First-principles data

## CsCl-type RhAl, -2% biaxial strain in the (110) plane
r²SCAN-L results
density of states within about 0.2 eV of the Fermi energy: 0.304 states/eV per atom
mean Fermi speed: 5.249 10⁵ m/s
energy difference ΔE with respect to the unstrained lattice: 13.78 meV/atom
average in-plane stress (tensile positive): -8.520 GPa

## Sc3CuGa5 [P-62m, #189]
DFT-LDA results
density of states within about 0.2 eV of the Fermi energy: 0.433 states/eV per atom